Simulation summary

Task: estimate the r2SCAN result for Ir in place of Ti at the interface of C49-TiSi2(131) on Si(111) (0.65×10¹⁴ per cm²) (remark: another sort of site lies lower; an idealized interface; this method failed its lab check).
Answer: impurity segregation energy at the interface with respect to the C49-TiSi2 bulk -2.53 eV and change in electron barrier height upon doping -0.05 eV

Task: estimate the HSE06 result for Ge in place of Ga at the interface of Au(001) on GaAs(001) (1.56×10¹⁴ per cm²) (remark: the reference site may not be converged; an idealized interface; the same calculation in r2SCAN failed its lab check on Si and Ge).
Answer: segregation energy from bulk GaAs -0.99 eV

Task: estimate the HSE06 result for NiSi2(110) film on Si(110) substrate, W on the Ni site at the interface (1.59×10¹⁴ atoms/cm²) (remark: another sort of site lies lower; a nearly equal site gives another shift; an idealized interface; the same calculation in r2SCAN failed its lab check).
Answer: segregation energy from bulk NiSi2 0.32 eV and change in electron barrier height upon doping -0.02 eV

Task: estimate the r2SCAN result for Ga- or In-site Cd at the In0.25Ga0.75As-on-GaAs(001) interface (0.78×10¹⁴ atoms/cm²).
Answer: segregation energy from bulk GaAs -0.16 eV and segregation energy from bulk In0.25Ga0.75As 0.07 eV

Q: What does HSE06 give for P in place of Si at the interface of SiO2 on Si(001), graded model (1.69×10¹⁴ per cm²) (remark: an idealized interface; this method failed its lab check)?
A: The E_seg (from bulk Si) is -0.16 eV.

Task: estimate the r2SCAN result for substitutional Sb on Ge or Si sites at the Si0.75Ge0.25/Si(001) interface (1.69×10¹⁴ atoms/cm²) (remark: the alloy is an ordered stand-in).
Answer: E_seg (from bulk Si) -0.02 eV, segregation energy from bulk Si0.75Ge0.25 0.01 eV and partitioning energy (bulk Si0.75Ge0.25 minus bulk Si) -0.03 eV

Task: estimate the HSE06 result for Te_Si substitutional impurity at the CoSi2(001)∥Si(001) interface, sevenfold-coordinated variant (1.69×10¹⁴ atoms/cm²) (remark: the contact is strongly strained; a lone dopant may differ; an idealized interface; the same calculation in r2SCAN failed its lab check).
Answer: E_seg (from bulk Si) -1.41 eV and segregation energy from bulk CoSi2 -1.12 eV

Q: What does r2SCAN give for SiO2/Si(111) graded interface with Al substituted for Si (1.95×10¹⁴ atoms/cm²) (remark: a nearly equal site gives another shift; a lone dopant may differ; an idealized interface; this method failed its lab check)?
A: The E_seg (from bulk Si) is -0.98 eV and the dopant-induced potential step at the SiO2/Si interface (positive when SiO2 bands rise relative to Si) is 0.47 eV.

Task: estimate the HSE06 result for Ge→Al substitution at the NiGe(101)/Ge(111) junction interface (1.79×10¹⁴ atoms/cm²) (remark: an idealized interface; the same calculation in r2SCAN failed its lab check).
Answer: E_seg (from bulk Ge) -1.22 eV, segregation energy from bulk NiGe -0.26 eV and partitioning energy (bulk NiGe minus bulk Ge) -0.96 eV

Q: What does r2SCAN give for Ge→As substitution at the NiGe(212)/Ge(001) junction interface (0.78×10¹⁴ atoms/cm²) (remark: the contact is strongly strained; the reference site may not be converged; an idealized interface; this method failed its lab check)?
A: The E_seg (from bulk Ge) is -0.82 eV and the segregation energy from bulk NiGe is -0.25 eV.

Task: estimate the r2SCAN result for interstitial O at the PtSi(001)/Si(001) interface (0.84×10¹⁴ atoms/cm²) (remark: another sort of site lies lower; an idealized interface; this method failed its lab check).
Answer: E_seg (from bulk Si) -1.22 eV, segregation energy from bulk PtSi -2.79 eV and partitioning energy (bulk PtSi minus bulk Si) 1.57 eV

Task: estimate the r2SCAN result for Ir in place of Ni at the interface of NiSi2(001) on Si(001) (1.69×10¹⁴ per cm²) (remark: an idealized interface; this method failed its lab check).
Answer: segregation energy from bulk NiSi2 0.15 eV and change in electron barrier height upon doping 0.02 eV

Q: What does r2SCAN give for Zn in place of Ge or Si at the interface of Si0.75Ge0.25 on Si(001) (1.69×10¹⁴ per cm²) (remark: the alloy is an ordered stand-in)?
A: The E_seg (from bulk Si) is -0.24 eV, the segregation energy from bulk Si0.75Ge0.25 is 0.04 eV and the partitioning energy (bulk Si0.75Ge0.25 minus bulk Si) is -0.28 eV.

Task: estimate the HSE06 result for interfacial Na interstitial in the graded model of SiO2 on Si(001) (1.69×10¹⁴ atoms/cm²) (remark: a lone dopant may differ; an idealized interface; this method failed its lab check).
Answer: E_seg (from bulk Si) -2.60 eV

Task: estimate the r2SCAN result for Pt in place of Co at the interface of CoSi2(110) on Si(110) (1.59×10¹⁴ per cm²) (remark: the contact is strongly strained; an idealized interface; this method failed its lab check).
Answer: segregation energy from bulk CoSi2 -0.14 eV

Task: estimate the r2SCAN result for Si→Sb substitution at the MoSi2(110)/Si(111) junction interface (0.49×10¹⁴ atoms/cm²) (remark: the contact is strongly strained; an idealized interface; this method failed its lab check).
Answer: E_seg (from bulk Si) -0.78 eV and segregation energy from bulk MoSi2 -2.37 eV

Task: estimate the HSE06 result for substitutional B on the Ge/Si site at the C49-TiSi2(010)/Si0.5Ge0.5(001) interface (1.62×10¹⁴ atoms/cm²) (remark: another sort of site lies lower; the reference site may not be converged; an idealized interface; the same calculation in r2SCAN failed its lab check).
Answer: segregation energy from bulk Si0.5Ge0.5 -0.47 eV, impurity segregation energy at the interface with respect to the C49-TiSi2 bulk 0.36 eV and partition energy between C49-TiSi2 and Si0.5Ge0.5 (E in C49-TiSi2 minus E in Si0.5Ge0.5) -0.83 eV

Q: What does r2SCAN give for Se in place of Si at the interface of TiN(001) on Si(001) (1.35×10¹⁴ per cm²) (remark: a lone dopant may differ; an idealized interface; this method failed its lab check)?
A: The E_seg (from bulk Si) is -2.98 eV and the change in electron barrier height upon doping is 0.04 eV.

Q: What does r2SCAN give for Cl as an interstitial at the interface of CoSi2(001) on Si0.5Ge0.5(001) (1.62×10¹⁴ per cm²) (remark: the contact is strongly strained; a lone dopant may differ; an idealized interface; this method failed its lab check)?
A: The segregation energy from bulk Si0.5Ge0.5 is -1.33 eV, the segregation energy from bulk CoSi2 is -2.50 eV and the impurity energy difference (CoSi2 bulk minus Si0.5Ge0.5 bulk) is 1.17 eV.

Q: What does r2SCAN give for beryllium substituting for gallium at the Pt(311)/GaN(10-10) interface (2.02×10¹⁴ atoms/cm²) (remark: the reference site may not be converged; an idealized interface; this method failed its lab check on Si and Ge)?
A: The segregation energy from bulk GaN is -1.33 eV.

Q: What does r2SCAN give for F as an interstitial at the interface of TiSi(010) on Si(110) (1.59×10¹⁴ per cm²) (remark: another sort of site lies lower; the contact is strongly strained; an idealized interface; this method failed its lab check)?
A: The E_seg (from bulk Si) is -1.76 eV, the segregation energy from bulk TiSi is -2.92 eV and the partitioning energy (bulk TiSi minus bulk Si) is 1.16 eV.

Task: estimate the HSE06 result for Zn substituting for Ge or Si at the interface between Si0.5Ge0.5 and the Ge(001) substrate (1.55×10¹⁴ atoms/cm²) (remark: the alloy is an ordered stand-in).
Answer: E_seg (from bulk Ge) 0.05 eV, segregation energy from bulk Si0.5Ge0.5 -0.38 eV and partitioning energy (bulk Si0.5Ge0.5 minus bulk Ge) 0.43 eV

Q: What does HSE06 give for Te in place of Si at the interface of NiSi2(110) on Si(110) (1.59×10¹⁴ per cm²) (remark: an idealized interface; the same calculation in r2SCAN failed its lab check)?
A: The E_seg (from bulk Si) is -1.36 eV, the segregation energy from bulk NiSi2 is -1.55 eV, the partitioning energy (bulk NiSi2 minus bulk Si) is 0.19 eV and the change in electron barrier height upon doping is -0.18 eV.

Q: What does HSE06 give for Si→Ge substitution at the NiSi(010)/Si(001) junction interface (1.69×10¹⁴ atoms/cm²) (remark: an idealized interface; the same calculation in r2SCAN failed its lab check)?
A: The E_seg (from bulk Si) is -0.04 eV, the segregation energy from bulk NiSi is -0.41 eV, the partitioning energy (bulk NiSi minus bulk Si) is 0.37 eV and the change in electron barrier height upon doping is -0.02 eV.